Crystal; Space group; Theory; Energy of formation [eV per atom]
Sr2Ir2Al; Immm; DFT-r2SCAN; -0.52